a single Mo adatom on Cu(100) with Co in a quarter of its top layer by r2SCAN+rVV10 (remark: this method missed its lab check on metal adatoms; functionals disagree on its spin; the added element's arrangement is assumed) → energy change on adsorbing an isolated atom on the surface (negative if bound) -2.846 eV
one Ir adatom on the Ru(0001) surface biaxially compressed by 1.5% by RPBE (remark: the same calculation in r2SCAN+rVV10 missed its lab check on metal adatoms) → energy change on adsorbing an isolated atom on the surface (negative if bound) -5.297 eV